Calculated properties

According to DFT (r2SCAN), the (21-31) surface of Li2CrO4 (R-3) (no spin) has an ionization energy of 7.12 eV.

At the hybrid DFT (HSE06) level, Ge₃Te₂O₁₂ (No. 148) shows a net magnetization of 0.00 μB per atom.

At the DFT (r2SCAN) level, the (001) surface of TiMnCo (Cmcm) shows a γ_surf of 2.37 J/m².

At the DFT (r2SCAN) level, the NiPSe(001) surface (No. 61) shows a γ_surf of 0.28 J/m².

At the r2SCAN+rVV10 level, the (013) surface of Ti2VO6 (C2/m) shows a work function φ of 5.21 eV.

According to DFT (r2SCAN), InGaW6Te6 (P-6) has a heat of formation of -0.06 eV per atom.

At the DFT (r2SCAN) level, AgCO₃ (No. 63) shows a net magnetization of 0.00 μB per atom.

According to DFT (r2SCAN), CsLuSi4Te10 (I-4) has a net magnetization of 0.00 μB per atom.